crystal, symmetry, case, theory, result
MoAgCl6, R-3, "+2% uniaxial strain along [1-100], other dimensions held", PBEsol+DMFT, largest screened d-shell local moment in the paramagnetic phase 0.936 μB; maximum short-time (τ = 0) d-shell moment 1.876 μB; m*/m_band 1.656
Ru-Co-Cu-Al compound RuCoCuAl, P4mm, under +3% shear between [001] and [110], PBEsol+DMFT, largest screened d-shell local moment in the paramagnetic phase 0.502 μB; maximum short-time (τ = 0) d-shell moment 1.497 μB; m*/m_band 1.594
Heusler Co₂FeGe, -, -, PBEsol+DMFT, largest screened d-shell local moment in the paramagnetic phase 2.548 μB; maximum short-time (τ = 0) d-shell moment 2.742 μB
iron cobalt boride Fe₂CoB₂, Immm, under 10 GPa pressure, PBEsol+DMFT, largest screened d-shell local moment in the paramagnetic phase 0.797 μB; maximum short-time (τ = 0) d-shell moment 1.892 μB; m*/m_band 1.917
Ni-Cu compound Ni₂Cu₅, R3̄m, -, PBEsol+DMFT, largest screened d-shell local moment in the paramagnetic phase 0.268 μB; maximum short-time (τ = 0) d-shell moment 1.016 μB; m*/m_band 1.846
Mn2IrCo2PdGa2, P-4m2, -, PBEsol+DMFT, largest screened d-shell local moment in the paramagnetic phase 3.675 μB; maximum short-time (τ = 0) d-shell moment 3.816 μB
Ta-V-Fe compound Ta₄VFe₃, I4/mmm, -, PBEsol+DMFT, largest screened d-shell local moment in the paramagnetic phase 0.752 μB; maximum short-time (τ = 0) d-shell moment 1.811 μB; m*/m_band 1.704
W-Co-Ir compound WCo₄Ir₄, Cm, -, PBEsol+DMFT, largest screened d-shell local moment in the paramagnetic phase 0.434 μB; maximum short-time (τ = 0) d-shell moment 1.526 μB; m*/m_band 1.448
Sc-Mn-Ga compound ScMnGa, P4/nmm, -, PBEsol+DMFT, largest screened d-shell local moment in the paramagnetic phase 2.453 μB; maximum short-time (τ = 0) d-shell moment 2.944 μB
Ti2MoWPt2Al10, Fmm2, at 5 GPa, PBEsol+DMFT, largest screened d-shell local moment in the paramagnetic phase 0.205 μB; maximum short-time (τ = 0) d-shell moment 1.702 μB; m*/m_band 1.098
Y-Zr-Co compound YZr₂Co₂, I4/mmm, -, PBEsol+DMFT, largest screened d-shell local moment in the paramagnetic phase 0.063 μB; maximum short-time (τ = 0) d-shell moment 1.447 μB; m*/m_band 1.129
Fe-Co-Mn compound Fe₃CoMn₂, C2/m, "+1.6% biaxial strain in (001), no Poisson relaxation", PBEsol+DMFT, largest screened d-shell local moment in the paramagnetic phase 1.148 μB; maximum short-time (τ = 0) d-shell moment 2.373 μB; m*/m_band 2.220